Simulation summary

- Bi2MnSe4 (space group No. 12), (101) slab, outermost layer Se, subsurface Se and Se: r2SCAN+rVV10 moment within spheres of topmost atoms (Mn) 4.30 μB